According to RPBE//r2SCAN+rVV10, the reaction HF(g) → F(surface) + 1/2 H2(g) on F adsorbed on clean GaAs(110), coverage 11.8 nm⁻² (surface unit cell of 1.35 nm²) (remark: r2SCAN+rVV10 missed its lab check on metals; a rebuilt layer, which a real surface needn't reach) has a coverage-averaged reaction energy, 0 → this coverage of -0.34 eV.

According to rev-vdW-DF2, the reaction CH3OH* → CH3* + OH* on Ru(0001) precovered with 5.9 C2H5 per nm² (1.02 nm² cell) (remark: the program warned about an electronic state; a lower path, on which other bonds change too, may exist) has a d$_{TS}$(C-O), breaking bond of 2.11 Å, a magnitude of the TS imaginary frequency with the slab atoms held fixed of 441 cm⁻¹, a q$_{Bader}$(ads) at the TS of -0.37 e and a change in forward activation energy on including zero-point energy of -0.14 eV.